Computed values

Q: What does rev-vdW-DF2 give for the band of the antisymmetric deformation of CH3 bonded to Si (4 modes per cell) at the reacting site after the step O-H* + SiMe2(NMe2)2 → O-SiMe2(NMe2)* + HNMe2 on hydroxylated α-cristobalite SiO₂(101) (single silanols, 4.9 OH/nm²) (1.6 nm² cell) (remark: not checked against measurements; the product may have lower forms)?
A: The infrared intensity (per cell, field normal to the surface) is 4.7 km/mol.

Q: What does PBEsol give for the band of the symmetric C-H stretch of CH3 bonded to C (3 modes per cell) at the reacting site after the step Si-H* + Hf(NEtMe)4 → Si-Hf(NEtMe)3* + HNEtMe on H-terminated Si(111) (one H per surface Si atom) (1.2 nm² cell) (remark: not checked against measurements; the product may have lower forms; rough, from few k-points)?
A: The infrared intensity (per cell, summed over both in-plane directions) is 140 km/mol.

Task: estimate the rev-vdW-DF2 result for the band of the O-H stretch of hydrogen-bonded OH bonded to two Hf (the lower in wavenumber of 2 such; one mode per cell) at the reacting site after the step O-H* + SiMe3(NMe2) → O-SiMe3* + HNMe2 on hydroxylated monoclinic HfO2(001), with 7.6 bridging OH per nm² (1.1 nm² cell) (remark: not checked against measurements; the product may have lower forms).
Answer: infrared intensity (per cell, field normal to the surface) 4.8 km/mol

Task: estimate the r2SCAN+rVV10 result for the band of the rock of GeH3 bonded to Ge (2 modes per cell) at the reacting site after the step GeH4(g) → GeH3* + H* (at two bonded surface atoms (bare Ge and bare Ge)) on otherwise hydrogen-covered germanium (110) face (1.4 nm² cell) (remark: not checked against measurements; this method's intensities are noisy on Si and Ge, and weak ones by twofold or more; the product may have lower forms).
Answer: infrared intensity (per cell, field normal to the surface) 1.6 km/mol

Task: estimate the r2SCAN+rVV10 result for the band of the rock of CH3 bonded to Si (the highest in wavenumber of 3 such; 2 modes per cell) at the reacting site after the step N-H* + SiMe3Cl → N-SiMe2Cl* + CH4 on β-Si₃N₄(0001) covered with NH₂ (6.0 nm⁻²) and NH (6.0 nm⁻²) (1.5 nm² cell) (remark: not checked against measurements; the product may have lower forms).
Answer: infrared intensity (per cell, field normal to the surface) 6.2 km/mol

Q: What does r2SCAN+rVV10 give for the band of the O-H stretch of OH bonded to two Al (the higher in wavenumber of 2 such; 2 modes per cell) at the reacting site before the step O-H* + MoOCl4 → O-MoOCl3* + HCl on α-Al₂O₃(0001) (hydroxylated, bridging OH: 15.3 nm⁻²) (1.4 nm² cell) (remark: not checked against measurements)?
A: The infrared intensity (per cell, field normal to the surface) is 25 km/mol.

Q: What does rev-vdW-DF2 give for the band of the O-H stretch of hydrogen-bonded OH2 bonded to Al (the 3rd highest in wavenumber of 6 such; one mode per cell) on AlN(0001) surface with 75% of the surface Al sites terminated by OH and 25% by H₂O (1.0 nm² cell) (remark: not checked against measurements; the slab has an unscreened polarization field)?
A: The infrared intensity (per cell, field normal to the surface) is 3.8 km/mol.